Within r²SCAN, rhombohedral TaMoC$_{2}$ (R$\bar{3}$m) (+3.6% biaxial strain in the (10-10) plane) (remark: doubtful: it includes the strain energy of another functional's geometry) is found to have an energy relative to the unstrained cell of 36.87 meV/atom.
marcasite-type RuSb2 (Pnnm) (+1% biaxial strain in the (001) plane) was studied in TPSS, where its energy relative to the unstrained cell equals 4.151 meV/atom and its mean in-plane stress, positive in tension equals 3.115 GPa.